- BaCrF6 (R-3m), at 8 GPa: r2SCAN+rVV10 (remark: doubtful: the run may have ended in a false, metastable or unconverged electronic or spin state) electronic density of states near the Fermi level (within about 0.2 eV) 0.605 states/eV per atom